{"formula": "Ag2HgSnS2Se2", "sg": "C2", "case": "Cl substituting for Se, 1 in 8", "xc": "hybrid DFT (HSE06)", "remark": "doubtful: it includes the strain energy of another functional's geometry", "energy of substitution [eV]": 0.23}
{"formula": "orthorhombic dicalcium stannate (Ca2SnO4)", "sg": "Pbam", "case": "point defect B_Sn, 1 in 4", "xc": "r2SCAN+D3(BJ)", "remark": "doubtful: it includes the strain energy of another functional's geometry", "energy of substitution [eV]": 1.72}
{"formula": "alpha-PbO", "sg": "P4/nmm", "case": "Nb substituting for Pb, 1 in 16", "xc": "SCAN+rVV10", "remark": "doubtful: it includes the strain energy of another functional's geometry", "energy of substitution [eV]": -0.98}
{"formula": "BaMgPt2In", "sg": "I-4m2", "case": "Cd substituting for In, 1 in 5", "xc": "r2SCAN+SOC", "energy of substitution [eV]": 0.49}
{"formula": "orthorhombic sodium acid fluoride (NaHF2)", "sg": "Pnnm", "case": "point defect Cd_Na, 1 in 8", "xc": "DFT (r2SCAN)", "energy of substitution [eV]": 4.14}
{"formula": "monoclinic Hf3Zr2C3N2", "sg": "Cm", "case": "point defect P_C (site 3 of 3), 1 in 9", "xc": "DFT-PBEsol", "energy of substitution [eV]": 0.84}
{"formula": "tetragonal Ca3LaPd4", "sg": "P4/mmm", "case": "point defect Mg_Ca (next to 6 Ca and 8 Pd), 1 in 12", "xc": "DFT (r2SCAN)", "energy of substitution [eV]": 0.35}
{"formula": "orthorhombic Zr2Ta2MoC5", "sg": "Imm2", "case": "point defect Se_C (site 2 of 5), 1 in 15", "xc": "r2SCAN+SOC", "remark": "doubtful: it includes the strain energy of another functional's geometry", "energy of substitution [eV]": 1.05}
{"formula": "orthorhombic silicon(IV) oxide (SiO2)", "sg": "P212121", "case": "point defect Te_Si (site 1 of 2), 1 in 8", "xc": "DFT-PBEsol", "remark": "doubtful: it relaxed to a cell whose proportions differ from the given one's by over 8%", "energy of substitution [eV]": 6.80}
{"formula": "tetragonal Cu2Te2O5Cl2", "sg": "P-4", "case": "point defect Br_Cl, 1 in 8", "xc": "r2SCAN+D4", "remark": "not the ground state; doubtful: it includes the strain energy of another functional's geometry", "energy of substitution [eV]": 0.33}
{"formula": "tetragonal In2Ga5Sb7", "sg": "I-4m2", "case": "point defect B_Ga (site 2 of 3), 1 in 10", "xc": "SevenNet-l3i5 (machine-learned potential)", "energy of substitution [eV]": 1.79}
{"formula": "monoclinic SrGe2O5", "sg": "C2/c", "case": "point defect In_Ge (6-fold site), 1 in 8", "xc": "vdW-DF2", "remark": "doubtful: it includes the strain energy of another functional's geometry", "energy of substitution [eV]": 1.15}